compound & case & functional & remark & result \\
\hline
ferroelectric orthorhombic HfO$_2$ & carbon substituting for oxygen adjacent to titanium substituting for hafnium, q = -1, S = 1/2, 3-fold coordinated O site with a mean Hf–O distance of 2.10 Å, approximate C1 symmetry & DD-PBE0 on HSE06 geometries & this charge is never the stable one; the electron may be partly the host's own & net spin on all the C atoms 0.67 electrons; net spin on all the Hf atoms 0.03 electrons; net spin on all the O atoms 0.20 electrons; net spin on all the Ti atoms 0.10 electrons \\
4H-SiC & sulfur substituting for carbon adjacent to an oxygen interstitial defect, 4H, quasi-cubic C site, q = +1, S = 1/2, approx. C1 symmetry & r2SCAN on HSE06 geometries & this charge is never the stable one & net spin on all the C atoms 0.79 electrons; net spin on all the O atoms 0.12 electrons; net spin on all the S atoms 0.00 electrons; net spin on all the Si atoms 0.09 electrons \\